DFT results

compound; case; functional; remark; result
(001) facet of CuCl2; ligand transfer Cl* + H(Me2amd) → Me2amd* + HCl (Me2amd = N,N'-dimethylacetamidinate), which hands Me2amd to a top Cu atom (originally bonded to 4 Cl), 1.67 nm² cell; r²SCAN+rVV10; "a lower magnetic state may exist; its electronic state is in doubt; the saddle may be that of another motion"; "Bader atomic charge of the reacting chlorine atom in the transition-state structure -0.32 e; Bader atomic charge of the reacting hydrogen atom in the transition-state structure 0.33 e"
amorphous HfO2 with 6.7 OH/nm²; "reaction C3H7Cl2OSi* + H2O → C3H8Cl2OSi + OH* at a full inhibitor layer of trichloro(propyl)silane (bound by Si(nPr)Cl3 + H* → SiC3H7Cl2* + HCl; 2.5 per nm²), 1.19 nm² cell"; r²SCAN+rVV10; one patch of a glass that a learned potential made; "QTAIM charge of the reacting Cl atom at the transition state -0.79 e; QTAIM charge of the reacting H atom at the transition state 0.65 e"
(111) surface of gold carrying 0.9 Cl per nm² on the terrace; etch step *Au + *Cl → AuCl(g) (the Au is an adatom, and takes Cl from the terrace), 1.16 nm² cell; r²SCAN+rVV10; -; Bader atomic charge of the reacting chlorine atom in the transition-state structure -0.46 e
clean Mo(110); "reaction MoO2Cl2 → MoO2Cl* + Cl* at a full inhibitor layer of methoxytrimethylsilane (bound by SiMe3(OMe) → SiC4H11O* + ½ H2; 2.6 per nm²), 1.54 nm² cell"; r²SCAN+rVV10; an unconfirmed saddle; QTAIM charge of the reacting Cl atom at the transition state -0.66 e
W(110) with 5.3 Cl per nm² on its terrace; etch step *WCl4 + *Cl → WCl5(g) (the W is an adatom, and takes Cl from the terrace), 1.13 nm² cell; r²SCAN+rVV10; -; Bader atomic charge of the reacting chlorine atom in the transition-state structure -0.58 e
(111) surface of copper carrying 4.6 Cl per nm² on the terrace; etch step *CuCl + *Cl → CuCl2(g) (the Cu is an adatom, and takes Cl from the terrace), 0.88 nm² cell; r²SCAN+rVV10; -; Bader atomic charge of the reacting chlorine atom in the transition-state structure -0.55 e
(111) surface of platinum carrying 3.7 Cl per nm² on the terrace; etch step *PtCl2 + *Cl → PtCl3(g) (the Pt is an adatom, and takes Cl from the terrace), 1.07 nm² cell; r²SCAN+rVV10; its electronic state is in doubt; Bader atomic charge of the reacting chlorine atom in the transition-state structure -0.41 e
(0001) surface of ruthenium carrying 4.0 Cl per nm² on the terrace; etch step *RuO2Cl + *Cl → RuO2Cl2(g) (the Ru is an adatom, and takes Cl from the terrace), 1.01 nm² cell; r²SCAN+rVV10; -; Bader atomic charge of the reacting chlorine atom in the transition-state structure -0.51 e